Calculated properties

crystal & theory & remark & result \\
\hline
dissociation of adsorbed cyclo[C(C(C)(CH$_3$))CCC(CH)CHCH] into cyclo[C(C(C)(CH$_3$))CCC(C)CHCH]* and H* on Ru(0001) & optB88-vdW//rev-vdW-DF2 & the same calculation in rev-vdW-DF2 missed its lab check & reaction barrier measured from the adsorbed reactant 0.59 eV \\
HCl_ads → Cl_ads + H_ads on NiSi(111), Ni/Si-terminated & r²SCAN+rVV10//rev-vdW-DF2 & the same calculation in rev-vdW-DF2 missed its lab check & reaction barrier measured from the adsorbed reactant 0.01 eV; TS energy vs. gas-phase reactant -0.28 eV \\
surface reaction HCN_ads → CN_ads + H_ads on single-crystal Ni(111) & rev-vdW-DF2 & this method missed its lab check & reaction barrier measured from the adsorbed reactant 1.07 eV; TS energy vs. gas-phase reactant -0.63 eV \\
SiH$_2$I$_2$* dissociation to SiH$_2$I* + I* on Ni-terminated δ-Ni$_2$Si(100) (cell axes ordered b < a < c) & optB88-vdW//rev-vdW-DF2 & the same calculation in rev-vdW-DF2 missed its lab check; an adsorbate has partly split; it probably has a faster way to split & reaction barrier measured from the adsorbed reactant 0.27 eV \\